According to r²SCAN, Zn2CdS2Se in Cmc2_1 has a crystallographic density Dx of 4.787 g/cm^3, a ⟨dNN⟩ of 2.391 angstrom, a unit-cell edge length a of 12.04 angstrom, a unit-cell parameter b of 6.886 angstrom, a length of lattice vector c of 6.465 angstrom and an average distance between Zn and its 4 nearest neighbours of 2.368 angstrom.
At the TM level, HgAuCu4Sb2S8 in Amm2 (remark: doubtful: it includes the strain energy of another functional's geometry) shows a formation energy referenced to the I-42m phases of AuCu2SbS4 and HgCu2SbS4 of 3.639 meV/atom.
At the r²SCAN+rVV10 level, Ni incorporated on the Ge sublattice in α-cristobalite GeO2 in P4_12_12 (1 in 8) shows a net spin magnetization integrated over the cell of 4 Bohr magnetons and a maximum spin magnetic moment on a single atom of 2.092 Bohr magnetons.
According to r²SCAN, SrAu2P in I-4m2 has a bulk elastic modulus of 80 GPa.
At the PBEsol level, a (10-10) slab of MgLaCu2 (about 8 Å thick, with Au for the outermost Cu) shows a N(E) within ~0.2 eV of EF of 0.667 states/eV per atom.
At the MGGAC level, Zr3Fe3NiGe2 in P31m shows a N(E) within ~0.4 eV of EF of 0.659 states/eV per atom, a spin polarisation near the Fermi level of -29.87 % and a maximum spin magnetic moment on a single atom of 2.935 Bohr magnetons.
According to MS-B86bl, PtPd4InGe in P4/mmm has a N(E) within ~0.4 eV of EF of 0.554 states/eV per atom.
According to rev-vdW-DF2, a sheet of NbW2S4Te2 in Cm (1 layer) (remark: doubtful: it includes the strain energy of another functional's geometry) has an E_form of -0.66 eV atom⁻¹.
According to LDA, a freestanding sheet of Sc2PTe2 in R-3m (3 layers) has a computed band gap of 0.00 eV.
At the r²SCAN+rVV10 level, a substitutional As impurity in hcp Co in P6_3/mmc (1 in 36) (remark: doubtful) shows a net spin magnetization integrated over the cell of 60.15 Bohr magnetons.
At the PBEsol level, Ti4SnSiN2 in P-6m2 shows a N(E) within ~0.4 eV of EF of 0.564 states/eV per atom.
According to PET-OMAD-S (machine-learned potential), the (001) surface of Li2O in Pnma (8.7 Å film) has a specific surface energy of 0.64 J/m2.